BaNiSnGe₂ (No. 107)
functional: WC
density of states within about 0.2 eV of the Fermi level: 0.411 states/eV per atom

CaInBi₂ (No. 12)
functional: HSE06 hybrid DFT
calculated band gap: 0.00 eV